DFT results

orthorhombic IrTi2Zn5 (space group Pbam, no. 55) by r2SCAN → minimum Ti–Ir interatomic distance 2.59 Å, dNN(Zn–Zn) 2.64 Å
hexagonal Ga3Hf3Zr2 (space group P63/mcm, no. 193) by r2SCAN → μ_Hf 0.07 μ_B, μ_Zr 0.22 μ_B
SrLa2In2 (space group P4/mbm) by r2SCAN → 5p-projected electron count per In site in the occupied bands 2.5, centre of gravity of the occupied In 5p states with respect to the Fermi energy -1.01 eV
orthorhombic BiScZr2 (space group Cmcm, no. 63) by r2SCAN → Fermi-level DOS projected onto Sc 3d orbitals (per eV per Sc atom) 1.59, Fermi-level DOS projected onto Zr 4d orbitals (per eV per Zr atom) 0.82, Fermi-level DOS projected onto Bi 6s orbitals (per eV per Bi atom) 0.010, Fermi-level DOS projected onto Bi 6p orbitals (per eV per Bi atom) 0.094
orthorhombic CoGdH3 (space group Cmcm, no. 63) by r2SCAN → me*[100] 0.50 m₀, me* along b 0.51 m₀, effective electron mass in the c direction 1.1 m₀
EuAg2SnS4 (space group I222) by r²SCAN shifted to the HSE06 gap → RI at 589 nm (along a) 2.76, refractive index nb at 589 nm 2.73, refractive index at 589 nm for light polarized along c 2.55
trigonal MnO6SnW (space group P-31c, no. 163) by r²SCAN+U → calculated lowest direct bandgap 2.22 eV, calculated band gap with SOC 2.04 eV
TiPt9In2 (space group P4/mmm) by r2SCAN → shear modulus 80.9 GPa, modulus of elasticity 217 GPa, Poisson coefficient 0.34, volumetric mass density 17.8 g/cc, bulk modulus B 229 GPa, AU 0.22